Calculated properties

Crystal	System	Method	Remark	High-frequency dielectric constant along a	ε$_{∞}$ along b	Optical permittivity ε$_{∞}$ along c
Pb-substituted perovskite BaTiO$_{3}$ (2 Pb on Ba sites per 8 formula units)	one fully relaxed SQS supercell, Cm symmetry, a$_{pc}$ ≤ b$_{pc}$ ≤ c$_{pc}$	LDA	the same calculation in PBEsol on the r2SCAN+rVV10 structure missed its lab check	6.71	6.71	6.36